DFT results

Calculations on amorphous Sb35Ge25Se40 with r²SCAN with HSE06's shift (remark: a learned potential made the glass) yield a real part of the refractive index at 1550 nm of 4.228.
With r²SCAN with HSE06's shift, we obtain for glassy Si39Sb10Te51 (remark: a learned potential made the glass) a real part of the refractive index at 1550 nm of 3.251.
With r²SCAN with HSE06's shift, we obtain for glassy Ge25Se75 (at.%) (remark: a learned potential made the glass) a real part of the refractive index at 1550 nm of 2.491.
With r²SCAN with HSE06's shift, we obtain for amorphous Ge36S64 (remark: a learned potential made the glass) a real part of the refractive index at 1550 nm of 2.190.
Calculations on glassy Si15Se71S14 with r²SCAN with HSE06's shift (remark: a learned potential made the glass) yield a real part of the refractive index at 1550 nm of 2.295.
Calculations on glassy Ge32Sb20Te48 with r²SCAN with HSE06's shift (remark: a learned potential made the glass) yield a real part of the refractive index at 1550 nm of 5.137.
With r²SCAN with HSE06's shift, we obtain for glassy Ga22Ge25Te53 (remark: a learned potential made the glass) a real part of the refractive index at 1550 nm of 3.889.
Calculations on glassy Ga9Ge36Te35Se20 with r²SCAN with HSE06's shift (remark: a learned potential made the glass) yield a real part of the refractive index at 1550 nm of 3.892.
Calculations on glassy In19Ge47Se34 with r²SCAN with HSE06's shift (remark: a learned potential made the glass) yield a real part of the refractive index at 1550 nm of 4.093.
Calculations on amorphous As15Se51Te34 with r²SCAN with HSE06's shift (remark: a learned potential made the glass) yield a real part of the refractive index at 1550 nm of 3.435.
With r²SCAN with HSE06's shift, we obtain for amorphous Ga14Si12S45Se29 (remark: a learned potential made the glass) a real part of the refractive index at 1550 nm of 2.230.
With r²SCAN with HSE06's shift, we obtain for glassy Ge17Si33S50 (remark: a learned potential made the glass) a real part of the refractive index at 1550 nm of 2.410.
With r²SCAN with HSE06's shift, we obtain for glassy Ge39As23Se38 (remark: a learned potential made the glass) a real part of the refractive index at 1550 nm of 3.588.
With r²SCAN with HSE06's shift, we obtain for glassy Ag5Sb6Se89 (remark: a learned potential made the glass) a real part of the refractive index at 1550 nm of 3.054.
With r²SCAN with HSE06's shift, we obtain for glassy Ge19As15Se66 (remark: a learned potential made the glass) a real part of the refractive index at 1550 nm of 2.535.
Calculations on glassy Ge5Si43Se45S7 with r²SCAN with HSE06's shift (remark: a learned potential made the glass) yield a real part of the refractive index at 1550 nm of 2.521.
With r²SCAN with HSE06's shift, we obtain for glassy Sn5Ge31As22Se42 (remark: a learned potential made the glass) a real part of the refractive index at 1550 nm of 3.645.
With r²SCAN with HSE06's shift, we obtain for glassy Ge19Se72S9 (remark: a learned potential made the glass) a real part of the refractive index at 1550 nm of 2.423.
Calculations on glassy Ge10As22Sb10Te58 with r²SCAN with HSE06's shift (remark: a learned potential made the glass) yield a real part of the refractive index at 1550 nm of 4.686.
With r²SCAN with HSE06's shift, we obtain for glassy Ge22Te65Se13 (remark: a learned potential made the glass) a real part of the refractive index at 1550 nm of 4.114.
Calculations on glassy In7Ge27Sb36Te30 with r²SCAN with HSE06's shift (remark: a learned potential made the glass) yield a real part of the refractive index at 1550 nm of 5.462.
Calculations on amorphous Sb43Ge21Se36 with r²SCAN with HSE06's shift (remark: a learned potential made the glass) yield a real part of the refractive index at 1550 nm of 4.519.
With r²SCAN with HSE06's shift, we obtain for glassy Ge11Sb40Te49 (remark: a learned potential made the glass) a real part of the refractive index at 1550 nm of 5.238.
With r²SCAN with HSE06's shift, we obtain for glassy Ge18Te66Se16 (remark: a learned potential made the glass) a real part of the refractive index at 1550 nm of 4.133.